Q: What does r2SCANh give for monoclinic AgBe₂AlS₄ [Pc]?
A: The calculated band gap E<sub>g</sub> is 4.16 eV.

Q: What does r2SCAN give for 2H delafossite YCuO<sub>2</sub>?
A: The crystallographic density D<sub>x</sub> is 5.00 g/cm^3, the E<sub>compound</sub> − E<sub>competing</sub> phases is 20 meV per atom and the cohesive energy E<sub>c</sub> is 6.02 eV per atom.